Simulation summary

Calculations on ordered Sn0.5Ge0.5 (space group P6_3mc) with SevenNet-l3i5 (machine-learned potential) yield an energy relative to the P2 structure of -139.6 meV/atom.